compound  symmetry  case  functional  remark  highest-frequency Γ mode without LO–TO splitting [cm-1]
orthorhombic Cu2SiS3  Cmc2_1  -2% equibiaxial strain in (001)  PBE0-1/3  without LO-TO splitting  602